r²SCAN+rVV10 gives the (100) facet of triclinic MgTiO<sub>3</sub> in P-1 (d<sub>slab</sub> = 5.0 Å) an electron affinity χ of 2.05 eV.
HSE06 gives a neutral O vacancy (site 1 of 3) in Zn2V3O8 in C2/m (26-atom cell) (remark: doubtful: the cells may be in different spin or electronic states, so their differences needn't come from the stated change) a computed largest energy gap near the Fermi level of 1.377 eV, a computed highest occupied to lowest unoccupied eigenvalue gap of 1.377 eV, a total spin magnetic moment of the cell of 2 μ_B and a highest spin magnetic moment among all atomic sites of 0.881 μ_B.
HSE06 gives a (001)-oriented slab of ThC (around 8 angstroms thick, outermost thorium swapped out for zirconium) a density of electronic states g(E) within roughly 0.2 eV on either side of the Fermi level of 0.298 states/eV per atom.
r2SCAN gives monoclinic CdAl<sub>4</sub>As<sub>2</sub>P<sub>2</sub>S in Pm a ΔH<sub>f</sub> of -0.71 eV per atom.
rVV10 gives selenium replacing oxygen (site 3 of 4) in orthorhombic Ba<sub>2</sub>WO<sub>5</sub> in Pnma (substituted fraction x = 1/20) (remark: doubtful: it includes the strain energy of another functional's geometry) a substitutional energy of 4.42 eV.
SevenNet-l3i5 (machine-learned potential) predicts that a neutral interstitial boron atom in Ba₆AgN in R-3 (32-atom simulation cell, with respect to the elemental phases) has an E<sub>form</sub> of -0.12 eV.
PBEsol predicts that a neutral gallium vacancy (site 2 of 5) in monoclinic ordered GaAs<sub>0.4</sub>Sb<sub>0.6</sub> in Cm (30-site supercell, all Δμ = 0 relative to the elemental phases) (remark: doubtful: it relaxed to a cell whose proportions differ from the given one's by over 8%) has an E<sub>form</sub> of 2.56 eV.
PET-MAD-S 1.6 (machine-learned potential) predicts that monoclinic AuGaGeSe<sub>4</sub> in C2 has an average volume per atom of 24.9 Å³/atom.